Task: estimate the HISS result for O_i near the m-HfO$_2$(001)/a-SiO$_2$ interface (5.1 Å into the monoclinic HfO2 from interface 2, bonded to 3 Hf + 1 O at charge +2, bonded to 3 Hf at charge -2) (remark: one site in one model; shallow levels aren't counted; the defect moves or rebonds away from this site).
Answer: stable charge state with the Fermi level at the VBM of monoclinic HfO$_2$ 2 e and stable charge state for a Fermi level at the conduction band bottom of monoclinic HfO$_2$ -2 e